Formula & Case & Functional & Remark & Change in adsorption energy from the clean surface (positive if weaker) [eV] \\
\hline
SiH3N(CH3)2 adsorbed on Si-terminated NbSi2(10-12) precovered with 3.9 N(CH3)2 per nm² & 1.53 nm² cell & optB88-vdW//rev-vdW-DF2 & the same calculation in rev-vdW-DF2 missed its lab check on clean surfaces; an adsorbed state may be short-lived; it may split as it lands; it binds differently on the clean surface & 1.00 \\
atomic Cl adsorbed on Si-terminated CoSi2(111) precovered with 2.7 Me-amd per nm² & 1.49 nm² cell, Me-amd: N,N'-dimethylacetamidinate & r²SCAN+rVV10//rev-vdW-DF2 & the same calculation in rev-vdW-DF2 missed its lab check on clean surfaces; the layer rearranges into a lower form than its reference; the layer has a lower arrangement that the search missed; the clean surface's cell may differ in width & -0.42 \\
OH adsorbed on Ir(111) precovered with 1.2 (EtCp) per nm² & 1.61 nm² cell & rev-vdW-DF2 & this method missed its lab check on clean surfaces; the clean surface's cell may differ in width & -0.06 \\
SiHI$_2$ adsorbed on Si-terminated TaSi$_2$(10$\bar{1}$2) precovered with 9.2 Cl per nm² & A = 1.53 nm² & rev-vdW-DF2 & this method missed its lab check on clean surfaces; the surface itself rearranges; the layer rearranges into a higher form than its reference, and a lower one may exist; an adsorbed state may be short-lived; the layer has a lower arrangement that the search missed; may include a further rebuilding of the surface; the layer is metastable & 1.71 \\
Rh(Me-amd)(CO)2 adsorbed on Rh(111) precovered with 11.4 Al per nm² & 1.57 nm² cell, Me-amd: N,N'-dimethylacetamidinate & r²SCAN+rVV10//rev-vdW-DF2 & the same calculation in rev-vdW-DF2 missed its lab check on clean surfaces; the surface itself rearranges; the layer rearranges into a higher form than its reference, and a lower one may exist; an adsorbed state may be short-lived; it may split as it lands; a ligand is bound by another atom than usual; the layer has a lower arrangement that the search missed; the search may have missed a lower arrangement of the layer; the slab's lower magnetic state isn't used; it binds differently on the clean surface & -0.07 \\
Mo(CH2CHCH2)Cp(CO)2 adsorbed on Mo(321) precovered with 6.6 CO per nm² & A = 1.67 nm² & r²SCAN+rVV10//rev-vdW-DF2 & the same calculation in rev-vdW-DF2 missed its lab check on clean surfaces; an adsorbate's ring lies on the surface, and has nearly left its metal; an adsorbed state may be short-lived & 2.57 \\
Ti(CH3CH(CH3)O)4 adsorbed on Si-terminated C54-TiSi2(111) precovered with 3.3 N(CH3)2 per nm² & 1.82 nm² cell & rev-vdW-DF2 & this method missed its lab check on clean surfaces; it binds differently on the clean surface & 1.07 \\
CH$_3$ on silicon-terminated tetragonal MoSi$_2$(112) with a pre-existing (CH$_3$)$_3$CN coverage of 2.4 per nm² & A = 1.65 nm² & rev-vdW-DF2 & this method missed its lab check on clean surfaces; the clean surface's cell may differ in width & 0.34 \\
SiH$_4$ adsorbed at Co/Si-terminated CoSi(100) with 3.2 nm⁻² of pre-adsorbed Me-amd & 1.56 nm² cell, Me-amd: N,N'-dimethylacetamidinate & r²SCAN+rVV10//rev-vdW-DF2 & the same calculation in rev-vdW-DF2 missed its lab check on clean surfaces; it may split as it lands; the layer has a lower arrangement that the search missed; the slab's lower magnetic state isn't used; the clean surface's cell may differ in width & 0.18 \\
Ni(CH2CHCH2)2 adsorbed on Ni-terminated δ-Ni2Si(100) (axes b < a < c) precovered with 13.4 Si per nm² & 1.05 nm² cell & RPBE//rev-vdW-DF2 & the same calculation in rev-vdW-DF2 missed its lab check on clean surfaces; the surface itself rearranges; the clean surface was searched harder than the layer; it binds differently on the clean surface & -0.45 \\
SiH2Cl2 adsorbed on Si-terminated Mo3Si(110) precovered with 17.0 O per nm² & 1.35 nm² cell & optB88-vdW//rev-vdW-DF2 & the same calculation in rev-vdW-DF2 missed its lab check on clean surfaces; the surface itself rearranges; the layer rearranges into a lower form than its reference; it may split as it lands; an adsorbed state may be short-lived; the search may have missed a lower arrangement of the layer; may include a further rebuilding of the surface; it binds differently on the clean surface & 0.91 \\
Al(CH$_3$)$_2$Cl adsorbed on Al-terminated RuAl(100) with 2.5 EtCp groups per nm² adsorbed beforehand & A = 1.61 nm² & r²SCAN+rVV10//rev-vdW-DF2 & the same calculation in rev-vdW-DF2 missed its lab check on clean surfaces; the search may have missed a lower arrangement of the layer; the clean surface's cell may differ in width & 0.80 \\
Ni(CH$_2$CHCH$_2$)$_2$ on Ni/Si-terminated NiSi(111) with 1.7 preadsorbed CH$_2$CHCH$_2$ per nm² & A = 1.16 nm² & rev-vdW-DF2 & this method missed its lab check on clean surfaces; the layer rearranges into a higher form than its reference, and a lower one may exist; it binds differently on the clean surface & 1.07 \\
CH$_2$ on acac-precovered Ru(0001) (2.5 acac/nm²) & 1.59 nm² cell, acac: acetylacetonate & r²SCAN+rVV10//rev-vdW-DF2 & the same calculation in rev-vdW-DF2 missed its lab check on clean surfaces; the clean surface's cell may differ in width & 0.18 \\
Ni(CH2CHCH2)Cp adsorbed on Al/Ni-terminated NiAl(110) precovered with 12.8 Al per nm² & A = 0.94 nm² & RPBE//rev-vdW-DF2 & the same calculation in rev-vdW-DF2 missed its lab check on clean surfaces; it binds differently on the clean surface & -0.78 \\
CH$_2$ on Si-terminated PtSi(011) (cell axes b < a < c) pre-covered with 15.8 Si/nm² & A = 1.58 nm² & r²SCAN+rVV10//rev-vdW-DF2 & the same calculation in rev-vdW-DF2 missed its lab check on clean surfaces; an adsorbed state may be short-lived; the search may have missed a lower arrangement of the layer & -0.63 \\